DFT results

NH6F3 in Imm2, no. 44 / HSE06 hybrid DFT / theoretical least direct gap 9.38 eV
CsNiO in Cmcm / r2SCAN meta-GGA / theoretical least direct gap 0.45 eV